First-principles data

- titanium-doped o-Hf0.75Zr0.25O2 (Pbcn), dopant content 3.12% of cation sites, stress-free, one quasi-random Hf23Zr8TiO64 cell: r2SCAN+rVV10 mean Bader charge of Ti 2.38 e, mean Bader charge of Hf 2.74 e, mean Bader charge of Zr 2.71 e, mean Bader charge of O -1.36 e
- HfO2 + 12.5 at.% Ti (cation basis), orthorhombic Pbca, antipolar, clamped to the polar phase's (001) plane at +2% biaxial strain, in its own lowest orientation, one quasi-random Hf28Ti4O64 cell: r2SCAN+rVV10 mean Bader charge of Ti 2.35 e, mean Bader charge of Hf 2.73 e, mean Bader charge of O -1.34 e
- polar Pca2₁ phase of HfO2 with 6.25 cat.% Ti, clamped to the polar phase's (111) plane at -2% biaxial strain, in its own lowest orientation, one quasi-random Hf30Ti2O64 cell: r2SCAN+rVV10 mean Bader charge of Ti 2.36 e, mean Bader charge of Hf 2.73 e, mean Bader charge of O -1.35 e